DFT results

crystal; symmetry; case; method; remark; E_f [eV]
Ac1 O6 Sc1 Te1; P312, no. 149; neutral Li at an interstitial site (Li_i), supercell size: 27 atoms, reference: pure elements; LDA; doubtful: it includes the strain energy of another functional's geometry; -1.27
Ca2Al2Se5; P-3m1; neutral Se vacancy (6-fold site), 36-atom cell, from the pure elements; GAM; doubtful: it includes the strain energy of another functional's geometry; 3.43
Cl2 Mg1 O8; P21/c, no. 14; neutral O vacancy (VO) (site 1 of 4), supercell size: 44 atoms, reference: pure elements; r2SCAN; -; 0.78
AgHgF6; P-1; neutral F vacancy (site 3 of 3), 32-atom cell, from the pure elements; SOGGA11; doubtful: it includes the strain energy of another functional's geometry; -0.65
intermetallic RhPtPdSn; Pmmm, no. 47; neutral Pd-on-Pt antisite (PdPt), supercell size: 32 atoms, reference: pure elements; BLYP; doubtful: it includes the strain energy of another functional's geometry; -0.07
In8Te3Se2S3; Cm; neutral Se vacancy (site 1 of 2), 48-atom cell, from the pure elements; PET-OMat-S (machine-learned potential); -; 1.13
W2SeTe3; P-3m1; neutral H interstitial, 48-atom cell, from the pure elements; rVV10; doubtful; 0.65
La3Ru2; R-3c; neutral Ar interstitial, 30-atom cell, La-rich; PET-OMAD-S (machine-learned potential); -; 0.91
LaRh2P2; P4/nmm; neutral Rh vacancy (5-fold site), 40-atom cell, from the pure elements; r2SCAN; -; 2.24
intermetallic UGa3; Pm-3m, no. 221; neutral U vacancy (VU), 32-atom supercell, U-rich conditions; r2SCAN; doubtful: it includes the strain energy of another functional's geometry; 2.90
intermetallic WMo8Pt3; P2/m, no. 10; neutral Pt-on-Mo antisite (PtMo) (site 4 of 5), supercell size: 24 atoms, reference: pure elements; MACE-MPA-0 (machine-learned potential); -; -0.73
InAlP2; P-4m2; neutral P-on-In antisite, 32-atom cell, from the pure elements; PBEsol; -; 2.17
Ge1 H2 S1; Cm, no. 8; neutral H vacancy (VH) (site 1 of 2), supercell size: 36 atoms, reference: pure elements; HSE06; doubtful: it includes the strain energy of another functional's geometry; 1.14
intermetallic YPd2Al; P63/mmc, no. 194; neutral Al-on-Y antisite (AlY), supercell size: 32 atoms, reference: pure elements; HSE06; doubtful: it includes the strain energy of another functional's geometry; 1.42
TlCrOsO6; P312; neutral Tl interstitial, 27-atom cell, from the pure elements; PBEsol; -; 0.10
Al2 B1 In1 P4; R3m, no. 160; neutral O at an interstitial site (O_i), supercell size: 32 atoms, reference: pure elements; LDA; doubtful: it includes the strain energy of another functional's geometry; -4.14
intermetallic Y2AgZn4Al3; P-4m2, no. 115; neutral Zn vacancy (VZn) (site 3 of 3), supercell size: 30 atoms, reference: pure elements; HSE06; doubtful: it includes the strain energy of another functional's geometry; 0.79
intermetallic Hf6GaBi2; P-62m, no. 189; neutral Hf-on-Bi antisite (HfBi), supercell size: 27 atoms, reference: pure elements; MACE-MPA-0 (machine-learned potential); -; 1.49
N1 O2 Zr6; Pnnm, no. 58; neutral O vacancy (VO), supercell size: 36 atoms, reference: pure elements; HSE06; doubtful: it includes the strain energy of another functional's geometry; 5.48
strontium platinum aluminum silicide SrPtAl2Si; I4mm, no. 107; neutral Pt-on-Al antisite (PtAl), supercell size: 25 atoms, reference: pure elements; SG4; -; -0.10
ScNbCo4; F-43m; neutral Nb-on-Sc antisite, 24-atom cell, from the pure elements; vdW-DF-cx; doubtful: it includes the strain energy of another functional's geometry; 0.64
intermetallic RuNiAl12; Amm2, no. 38; neutral H at an interstitial site (H_i), supercell size: 28 atoms, reference: pure elements; HSE06; doubtful: it includes the strain energy of another functional's geometry; 0.82
intermetallic YPdGa2Al4; P4/mmm, no. 123; neutral Al-on-Y antisite (AlY), supercell size: 32 atoms, reference: pure elements; r2SCAN; -; 4.04
Ti9In3O2; P-3m1; neutral O vacancy, 28-atom cell, from the pure elements; PBEsol; -; 5.57
Sc3HfCu2; P4/mmm; neutral Sc vacancy (8-fold site), 24-atom cell, from the pure elements; HSE06; doubtful: it includes the strain energy of another functional's geometry; 2.46
NbPd2Al; P4/mmm; neutral Nb-on-Al antisite, 32-atom cell, from the pure elements; PET-MAD-S 1.6 (machine-learned potential); -; 2.35
Cu1 Ga1 O6 Si2; R3, no. 146; neutral Cu-on-Si antisite (CuSi) (site 1 of 2), supercell size: 40 atoms, reference: pure elements; MS1; doubtful: it includes the strain energy of another functional's geometry; 3.94
La2Ag3CuSn4; P-4m2; neutral Sn vacancy (site 2 of 3), 30-atom cell, from the pure elements; PBEsol; doubtful; 1.28
Mg1 O4 Si1 Zn1; C2/m, no. 12; neutral Mg vacancy (VMg) (site 1 of 2), supercell size: 28 atoms, reference: pure elements; HSE06; doubtful: it includes the strain energy of another functional's geometry; 9.75
scandium arsenide; P63/mmc, no. 194; neutral native As interstitial (As_i), 32-atom supercell, Sc-rich conditions; r2SCAN; -; 5.41
Hf3ZrTaS10; P3m1; neutral S vacancy (site 4 of 10), 45-atom cell, from the pure elements; rVV10; -; 2.67
CaCuIn4; P21/m; neutral Cu vacancy, 24-atom cell, from the pure elements; r2SCAN; -; 0.29